Task: estimate the DFT-r2SCAN result for Sc2CBi in R-3m.
Answer: lightness (L*) 76, CIELAB a* -1, CIELAB yellow-blue coordinate b* 1 and CIE 1976 a,b chroma 1